First-principles data

2H-AlGaN2 layer (10 µm, 2.9e16 cm⁻³ doping) | DFT-PBEsol | energy above the binaries: 7.9 meV per atom
strained AlGaIn2Sb4 with ε = −2% | DFT-PBEsol | energy above the binaries: 12.2 meV per atom
10 µm of 2H-C, doped to 5e16 cm⁻³ | DFT-PBEsol | energy above the binaries: 22.8 meV per atom
10-µm-thick 4H-BP layer with a doping concentration of 3.5 × 10¹⁵ cm⁻³ | DFT-PBEsol | energy above the binaries: 2.0 meV per atom
7 µm thick 4H-SiC layer with a doping concentration of 1 × 10¹⁶ cm⁻³ | DFT-PBEsol | energy above the binaries: 0.0 meV per atom
10 µm thick 4H-BN layer with a doping concentration of 1 × 10¹⁶ cm⁻³ | DFT-PBEsol | energy above the binaries: 6.9 meV per atom
1 µm of GaP, doped to 3e16 cm⁻³ | DFT-PBEsol | energy above the binaries: 0.0 meV per atom
3C-AlGa3N4 (10 µm thick, doping 7e15 cm⁻³) | DFT-PBEsol | energy above the binaries: 11.9 meV per atom
strained AlIn3Sb4 with ε = +1.6% | DFT-PBEsol | energy above the binaries: 4.7 meV per atom
3C-GaN (20 µm thick, doping 4e15 cm⁻³) | DFT-PBEsol | energy above the binaries: 6.5 meV per atom
Ga3InAs4 at +1.35% strain | DFT-PBEsol | energy above the binaries: 17.3 meV per atom
2H-AlN layer (6 µm, 1e16 cm⁻³ doping) | DFT-PBEsol | energy above the binaries: 0.0 meV per atom
1e15 cm⁻³ doped Al3GaSb4 of thickness 0.65 µm | DFT-PBEsol | energy above the binaries: 3.1 meV per atom
0.5 µm of Al3InAs4, doped to 1e15 cm⁻³ | DFT-PBEsol | energy above the binaries: 8.6 meV per atom
1e15 cm⁻³ doped AlSb of thickness 1 µm | DFT-PBEsol | energy above the binaries: 0.0 meV per atom
3C-BN (10 µm thick, doping 8e15 cm⁻³) | DFT-PBEsol | energy above the binaries: 0.0 meV per atom
1 × 10¹⁶ cm⁻³ doped, 0.8 µm thick (GeSi)(Si) layer | DFT-PBEsol | energy above the binaries: 7.9 meV per atom
1e15 cm⁻³ doped Al2AsSb of thickness 0.8 µm | DFT-PBEsol | energy above the binaries: 33.3 meV per atom
GaIn3Sb4 at −0.5% strain | DFT-PBEsol | energy above the binaries: 10.3 meV per atom
strained InAs with ε = −1.2% | DFT-PBEsol | energy above the binaries: 0.0 meV per atom
1e15 cm⁻³ doped AlP of thickness 1 µm | DFT-PBEsol | energy above the binaries: 0.0 meV per atom
1e15 cm⁻³ doped Ga3InP4 of thickness 0.92 µm | DFT-PBEsol | energy above the binaries: 21.0 meV per atom
1 µm of Ga2AsP, doped to 1e15 cm⁻³ | DFT-PBEsol | energy above the binaries: 8.4 meV per atom
strained AlIn3AsSb3 with ε = −1% | DFT-PBEsol | energy above the binaries: 60.1 meV per atom
strained GaInAs2 with ε = −0.7% | DFT-PBEsol | energy above the binaries: 20.0 meV per atom
strained GaInSb2 with ε = −1.2% | DFT-PBEsol | energy above the binaries: 15.6 meV per atom
3 × 10¹⁶ cm⁻³ doped, 0.6 µm thick GaAs layer | DFT-PBEsol | energy above the binaries: 0.0 meV per atom
strained GaSb with ε = −2% | DFT-PBEsol | energy above the binaries: 0.0 meV per atom
1e15 cm⁻³ doped Al3GaAs4 of thickness 0.6 µm | DFT-PBEsol | energy above the binaries: 3.2 meV per atom
1e15 cm⁻³ doped AlAs of thickness 0.7 µm | DFT-PBEsol | energy above the binaries: 0.0 meV per atom
0.95 µm of AlGaSb2, doped to 1e15 cm⁻³ | DFT-PBEsol | energy above the binaries: 4.2 meV per atom